Computed values

- gaseous RuCl(NH2), name: amidochlororuthenium: ωB97X-D3(BJ) r(Ru-Cl) 2.266 Å, r(Ru-N) 1.943 Å, angle Cl-Ru-N 180 deg
- product complex of the vapor-phase ligand redistribution RuCl2(CO)3 + AlH3 → RuHCl(CO)3 + AlH2Cl, in the singlet electronic state: ωB97X-D3(BJ) interatomic distance R(Ru-Cl) for the bond cleaved during the reaction 4.15 Å, MBO(Ru–Cl) for the bond broken during the reaction 0.00, interatomic distance R(Al-H) for the bond cleaved during the reaction 2.62 Å, MBO(Al–H) for the bond broken during the reaction 0.05, distance between the Ru and H atoms that become bonded in the reaction 1.62 Å, bond order (Mayer) of the Ru–H bond formed on going from reactants to products 0.84
- the product complex of the gas-phase ligand exchange RuCl4 + BH3 → RuHCl3 + BH2Cl, singlet: ωB97X-D3(BJ) interatomic distance R(Ru-Cl) for the bond cleaved during the reaction 3.44 Å, MBO(Ru–Cl) for the bond broken during the reaction 0.06, interatomic distance R(B-H) for the bond cleaved during the reaction 1.56 Å, MBO(B–H) for the bond broken during the reaction 0.29, distance between the Ru and H atoms that become bonded in the reaction 1.58 Å, bond order (Mayer) of the Ru–H bond formed on going from reactants to products 0.67
- abstraction TS for RuCl4(g) + SiH3(g) → RuCl3(g) + SiH3Cl(g), S = 1/2 pathway: ωB97X-D3(BJ) interatomic distance R(Ru-Cl) of the cleaving bond 2.17 Å, MBO(Ru–Cl) for the breaking bond 1.04, distance between the Si and Cl atoms of the bond being made 3.10 Å, MBO of the forming Si–Cl bond 0.10
- gaseous RuCl2Br2⁺, doublet, cation of: dibromodichlororuthenium: ωB97X-D3(BJ) Ru(center)–Cl(ligand) distance 2.113 Å, Ru(center)–Br(ligand) distance 2.251 Å, bromine–ruthenium–bromine angle 104 deg, angle Br-Ru-Cl 108 deg, chlorine–ruthenium–chlorine angle 119 deg
- gas-phase conversion of RuCl2(CO)3 to Ru(SiH3)Cl(CO)3 via silylation by SiH4 with release of HCl: ωB97X-D3(BJ) first reactant's reacting Ru–Cl bond length 2.31 Å, MBO(Ru–Cl) for the reacting bond in the first reactant 0.95, Hirshfeld atomic charge on ruthenium in reactant 1 0.39 e, length of the hydrogen–silicon bond that reacts in the second reactant 1.48 Å, Mayer bond index for the H-Si bond that reacts in the second reactant 0.96